RuCl2(CO)3* → RuCl2(CO)2* + CO* on Ru(0001) precovered with 9.8 H atoms/nm², surface cell area 1.02 nm²
functional: harmonic transition-state theory on optB88-vdW//rev-vdW-DF2
remark: the same calculation in rev-vdW-DF2 missed its lab check on clean surfaces' barriers; may be too fast, as any rise to the separated fragments isn't counted
log10 of the rate constant of the forward reaction in s⁻¹ at 200 °C: 11.4
log10 of the rate constant of the forward reaction in s⁻¹ at 300 °C: 11.6
log10 of the rate constant of the forward reaction in s⁻¹ at 400 °C: 11.7
log10 γ (reaction probability per gas-phase collision with the surface, no blocking by the layer, 300 °C): 0.0

GaP, Ti incorporated on the Ga sublattice (Ti_Ga), charge state +1, free-carrier scattering neglected, defect concentration 1 × 10²⁰ cm⁻³
functional: HSE06 (partly with r2SCAN force constants) + T-matrix and Boltzmann transport
remark: the same calculation in r2SCAN missed its lab check on dopants that give free carriers; the defect's scattering is probably a little low; from a small supercell, whose images affect the defect strongly
κ_lat(200 K): 73.4 W/m-K
κ_lat(400 K): 41.4 W/m-K
κ_lat(600 K): 29.5 W/m-K

Nb on Mo's site beside O on S's site in free-standing monolayer 2H-MoS2
functional: HSE06
remark: a lower bound, as the guest's own compounds aren't counted; not checked against measurements
charge-neutral defect formation energy for molybdenum-rich growth, with niobium from the body-centered cubic metal and oxygen from O2 gas: -3.15 eV
charge-neutral defect formation energy for sulfur-rich growth, with niobium from the body-centered cubic metal and oxygen from O2 gas: -4.61 eV

clean anatase TiO2(101), O atom (in C5HF6O2; bonded to C, and to Ti of the surface; one of 2 alike) of reacted hexafluoroacetylacetone (enol) (split into C5HF6O2 (on Ti) and H (on O)), θ = 0.86 nm⁻²
functional: HSE06 ΔSCF on r2SCAN+rVV10 geometries
remark: its lab check passed, but had no case like this; other products may be lower
E_B(O 1s) (adsorbate-free surface E_vac = 0, calibrated to one experimental line): 537.34 eV
O 1s core-level shift with respect to the substrate line: 1.69 eV

α-cristobalite SiO2(101) with 4.9 single silanols per nm², Si atom (in a molecule with no bond to the surface; bonded to O and 3 C) of intact adsorbed SiMe3(OMe), coverage 0.61 per nm²
functional: HSE06 ΔSCF on r2SCAN+rVV10 geometries
remark: its lab check passed, but had no case like this
E_B(Si 2p3/2) (adsorbate-free surface E_vac = 0, calibrated to one experimental line): 106.51 eV
Si 2p3/2 core-level shift with respect to the substrate line: -2.18 eV

amorphous GaZnO_x (Ga/Zn = 1/2), Ga atom (bonded to 4 O; 3.05 Å from the defect) at an O vacancy holding one H (charge -1; as H on metal; the missing O was bonded to 1 Ga and 3 Zn; nearest metals Zn at 1.5 Å, Zn at 1.6 Å, Zn at 1.8 Å, Zn at 2.0 Å and Zn at 3.3 Å)
functional: r²SCAN
remark: not checked against measurements; a learned potential made the glass; metals trap two of the electrons, and in HSE06 such forms are almost never as stable as charge +1; without the cell's charged background, about 0.2 eV higher per unit of positive charge; with the core hole its sign may differ
initial-state Ga 1s core-level shift (CLS) from the mean Ga binding energy in the defect-free film: 0.23 eV
initial-state Ga 1s core-level shift (CLS) from the same atom's binding energy in the pristine structure: -0.17 eV

hydrogen interstitial near the heterointerface of an amorphous ZrO2 film on amorphous Al2O3, host a-Al2O3, depth from interface 1: 1.7 Å, bonded neighbors: 1 O at q = +1, 1 Al at q = -1, Fermi level: VBM of a-ZrO2, reservoir: H2 molecules
functional: r²SCAN
remark: one site in one model; not checked against measurements
formation energy of the defect with charge q = +1: -2.40 eV
formation energy of the defect with charge q = -1: 3.73 eV

molybdenum–CH3C(CH2)(CH3)N fragment on the Si-terminated Mo3Si(110) surface
functional: optB88-vdW//rev-vdW-DF2
remark: the same calculation in rev-vdW-DF2 missed its lab check
formation energy w.r.t. Mo(s) + CH4(g) + NH3(g) + H2(g): 3.18 eV